Within DD-PBE0 on HSE06 geometries, the Zn_Si-Co_i complex in diamond cubic silicon (space group Fd-3m) (charge 0, spin 1/2, about Cs symmetry, nucleus: Co with 1 Zn at 2.40 Å and 9 Si at 2.46 to 2.84 Å, part of the defect and with the most spin) (remark: transition-metal guests' couplings missed their lab check; the ground state is unsure; may be spin-contaminated; the orbital term is left out, and may be large) is found to have an isotropic ⁵⁹Co hyperfine coupling a of -176 MHz and an axial ⁵⁹Co hyperfine coupling b (A∥ = a + 2b) of -32.7 MHz. Within HSE06 hybrid DFT, the Co_Si defect in zinc-blende Si0.5Ge0.5 (an ordered alloy, charge -2, spin 3/2, about Td symmetry, nucleus: Co with 4 Ge at 2.36 Å, part of the defect and with the most spin) (remark: transition-metal guests' couplings missed their lab check; the orbital term is left out, and may be large) is found to have an isotropic ⁵⁹Co hyperfine coupling a of -62.2 MHz and an axial ⁵⁹Co hyperfine coupling b (A∥ = a + 2b) of 0.00 MHz.